Simulation summary

tetragonal Cs$_{2}$PbSi (P-42c) by r2SCAN => modulus of rigidity (G) 5 GPa, E 12 GPa
rhombohedral Ge$_{2}$SiAs (R-3m) by HSE06 => computed direct band gap 0.38 eV
tetragonal KSr$_{2}$Hg$_{2}$V$_{3}$O$_{12}$ (I4$_{1}$/acd), (101) slab by r2SCAN (remark: perhaps lowered by a distortion) => surface energy γ 0.71 J/m^2
hexagonal ordered W$_{0.75}$Mo$_{0.25}$Te$_{2}$ (P6$_{3}$/mmc), temperature: 300 by r2SCAN+rVV10 => largest principal value of the r2SCAN BTE lattice thermal conductivity tensor at room temperature 20.90 W/(m K), isotopically pure average lattice thermal conductivity at room temperature (r2SCAN, BTE) 15.13 W/(m K), τ$_{4ph}$⁻¹/τ$_{tot}$⁻¹ for heat-carrying modes (r2SCAN-BTE, T = 300 K) 4.0 %, cutoff MFP giving half of the total lattice thermal conductivity at room temperature by the BTE with the r2SCAN meta-GGA 151.4 nm, r2SCAN-BTE κ$_{l}$ ∥ a at room temperature 20.90 W/(m K), κ$_{L}$ along b at room temperature (r2SCAN, phonon BTE) 20.90 W/(m K)
hexagonal Zr$_{7}$TaN$_{8}$ (P-6m2) by r2SCAN with the coupling to phonons => r2SCAN Sommerfeld coefficient 12.50 mJ/(mol K²)
monoclinic Co$_{3}$NiB$_{4}$ (Pm) by r2SCAN => net spin moment 0.00 Bohr magnetons per atom
Li3Zr2TiRh3Sn2Ge (Imm2), start: r²SCAN by GW (G0W0@r2SCAN) => computed band gap 1.56 eV
Ru by r2SCAN => enthalpy of formation 0.00 eV per atom
Li2SrSiTe4 (I-42m) by HSE06+D3 => computed band gap 1.11 eV
tetragonal Mg$_{6}$Pd$_{3}$Sn (P4/mmm) by r2SCAN => r2SCAN square-wire resistivity ρ (w = 8 nm, T = 300 K) 17.9 uOhm cm
orthorhombic TcI$_{3}$ (Pmmn), (011) slab by r2SCAN+rVV10 => surface energy γ 0.21 J/m^2
orthorhombic CsAlSb$_{4}$ (Pnma), temperature: 300 by r2SCAN+rVV10 => c-axis κ$_{lat}$ at room temperature from first-principles Boltzmann transport (r²SCAN) 0.73 W/(m K)